Simulation summary

We ran rev-vdW-DF2 on the band of the Si-O stretch of O bonded to Si and Zr (mixed with the Zr-O stretch of O bonded to Si and Zr; one mode per cell) at the reacting site after the step O-SiMe3* + ZrCl4 → O-ZrCl3* + SiMe3Cl (earlier: SiMe3(NMe2) binds at O-H and loses NMe2 as HNMe2) on hydroxylated α-cristobalite SiO2(101) (single silanols, 4.9 OH/nm²) (supercell cross-section 1.6 nm²) (remark: such values missed their lab check in r2SCAN+rVV10; the product may have lower forms) and found that its wave number (harmonic) is 979 1/cm.